| formula | symmetry | case | functional | remark | result |
|---|---|---|---|---|---|
| C | Fd-3m | F<sub>C</sub> center, charge -1, spin 1, about C3v symmetry, nucleus: C with 4 C at 1.53 to 1.55 Å, 2.34 Å from the atom with the most spin, mean of 6 alike | r2SCAN on HSE06 geometries | in a test radical the isotropic part was over 25% off the all-electron value | isotropic ¹³C hyperfine coupling a 15.2 MHz; axial ¹³C hyperfine coupling b (A∥ = a + 2b) 1.60 MHz |
| 4H-SiC | - | Ni<sub>Si</sub> center, 4H polytype, charge +1, spin 1/2, on the hexagonal site of Si, about Cs symmetry, nucleus: C with 4 Si at 1.88 to 1.89 Å, 4.75 Å from the atom with the most spin | DD-PBE0 on HSE06 geometries | - | isotropic ¹³C hyperfine coupling a 8.15 MHz; axial ¹³C hyperfine coupling b (A∥ = a + 2b) 2.30 MHz; net spin on the atom (in its Voronoi cell) 0.020 electrons |